tetragonal Mg2YTaO6 in P4/mmm, No. 123 was studied in rev-vdW-DF2, where its calculated minimum direct band gap equals 0.559 eV.
Pb4S3Se in R-3m (at 1.5 GPa) was studied in PW91, where its calculated minimum direct band gap equals 0.475 eV.
hexagonal RbAlSiO4 in P63, No. 173 (under uniaxial strain of -1.5% in the [11-20] direction) was studied in DFT (LDA), where its calculated minimum direct band gap equals 4.390 eV.
trigonal silicon diselenide (SiSe2) in P3121, No. 152 (-0.5% (0001) biaxial strain) was studied in DFT (PBEsol), where its calculated minimum direct band gap equals 1.520 eV.
A 2D sheet of WMoSe4 (in-plane ε_xx = ε_yy = +1.5%) was studied in HSE06@PBE, where its calculated minimum direct band gap equals 1.994 eV.
Within r2SCANh, tetragonal GeSi5 in I-4m2, No. 119 (-1% (110) biaxial strain) is found to have a calculated minimum direct band gap of 1.125 eV.
α-quartz germanium dioxide (under uniaxial strain of -0.75% in the [1-100] direction) was studied in HSE06@PBE, where its calculated minimum direct band gap equals 5.342 eV. When unstrained GeO2 (hexagonal, quartz type, P3121) is measured, the band gap is 6.6 eV.
Within DFT (PBEsol), monoclinic Sc2GaAlO6 in Cm, No. 8 (-3% strain along [010], no Poisson relaxation) is found to have a calculated minimum direct band gap of 2.918 eV.
Within hybrid DFT (HSE06), tetragonal Pb2TiSnO6 in P4/mmm, No. 123 is found to have a calculated minimum direct band gap of 3.085 eV.
Within hybrid DFT (HSE06), zinc-blende InP in F-43m is found to have a calculated minimum direct band gap of 1.046 eV. Experiment gives InP (F-43m) a band gap of 1.35 eV (cubic (-43m)).
Within PBE0@PBE, rhombohedral CdZnSn2O6 in R3, No. 146 is found to have a calculated minimum direct band gap of 3.421 eV.
Within PBE0@PBE, rock-salt RbBr in Fm-3m is found to have a calculated minimum direct band gap of 6.067 eV. Experiment gives it a band gap of 7.4 eV (rocksalt).